DFT results

BiSb<sub>5</sub>O<sub>8</sub>S (P1); PBEsol (remark: doubtful: the cell and its end members may not have kept one structure); energy relative to the composition-weighted average of Bi<sub>6</sub>O<sub>8</sub>S and Sb<sub>6</sub>O<sub>8</sub>S in their R-3 forms: -3.886 meV per atom
Bi<sub>2</sub>Sb<sub>4</sub>O<sub>8</sub>S (P-1); LDA (VWN) (remark: doubtful: it includes the strain energy of another functional's geometry); energy relative to the composition-weighted average of Bi<sub>6</sub>O<sub>8</sub>S and Sb<sub>6</sub>O<sub>8</sub>S in their R-3 forms: 0.405 meV per atom